DFT results

| Crystal | Symmetry | Case | Theory | Result |
|---|---|---|---|---|
| Cu₆Ni₅ | #12 | - | EAM (force field) | average volume per atom 11.4 Å3/atom |
| PtAu15 | P-6m2 | neutral Au vacancy (site 4 of 5), 32-atom cell | r²SCAN | avg. 1NN radial relaxation around the defect (+ outward, − inward) -0.043 Å; largest displacement magnitude among host-lattice atoms 0.123 Å |
| C15 ZrCo2 | Fd-3m | - | r²SCAN | DOS within ~0.4 eV of EF 1.200 states/eV per atom |
| Al₂GaIn₃As₂Sb₄ | #1 | - | HSE | optical transition energy (median) 3.873 eV |